When N on S's site next to Nb on Mo's site in 2H-MoS2 [P63/mmc] (2H polytype, at the measured lattice, charge -1, Cs symmetry) is calculated with GGA-PBEsol, the mean distance from N to 2 Mo neighbours (for the defect's N) is 1.998 Å.